We ran DFT (PBEsol) on Zr2FeSi2 (space group C2/m) (ε_[001] = -0.5%, uniaxial) and found that its DOS near EF (about ±0.2 eV) is 0.549 states/eV per atom, its E(ε) − E(0) is 0.276 meV/atom and its uniaxial stress (tension positive) is -1.230 GPa.